## rhombohedral tetrapotassium cadmium hexachloride in R-3c, (11-20) slab, 2 K termination above 2 Cl
r2SCAN+rVV10 results
surface energy: 0.3 J m⁻²

## hexagonal cesium manganese triiodide in P6<sub>3</sub>/mmc, (11-20) slab, a half-occupied layer of CsMnI termination above 2 I
r2SCAN+U+rVV10 results
surface energy: 0.3 J m⁻²

## zinc-blende GaAs in F-43m, Zn on Ga's site next to Zn on Ga's site
HSE06 results
E<sub>b</sub> (positive if bound) for E<sub>F</sub> at the VBM: -0.05 eV
E<sub>b</sub> (positive if bound) for E<sub>F</sub> at midgap: -0.30 eV
E<sub>b</sub> (positive if bound) for E<sub>F</sub> at the CBM: -0.30 eV
E<sub>b</sub> (positive if bound) for neutral defects: -0.05 eV

## Mg5Zn in P4/mmm, (100) surface, ending in Mg (out of 3 Mg) over Mg2Zn and, on the other side, ending in 2 Mg (out of 3 Mg) over Mg2Zn
r2SCAN results
surface energy γ̄ (mean of top and bottom surfaces): 0.82 J m⁻²
mean tensile surface stress τ (in-plane average): 1.0 N/m

## orthorhombic Bi<sub>2</sub>GeO<sub>5</sub> in Cmc2<sub>1</sub>, (110) slab, Bi termination above O and O, from the bulk band edges
r2SCAN results
conduction band minimum below the vacuum level: 2.2 eV

## tetragonal Ta<sub>9</sub>VO<sub>25</sub> in I-4, (100) slab, a half-occupied layer of O termination above TaO<sub>2</sub>, from the bulk band edges
HSE06 results
ionization potential (IP): 8.4 eV

## orthorhombic TiCoP in Pnma, (001) slab, Ti termination above P
r2SCAN results
shift of the outer Ti atoms toward the vacuum, relative to the slab midplane: -0.10 Å

## tetragonal ScZr<sub>2</sub>Ru<sub>3</sub> in P4/mmm, (100) slab, 3 Ru termination above ScZr<sub>2</sub>
r2SCAN results
WF: 4.1 eV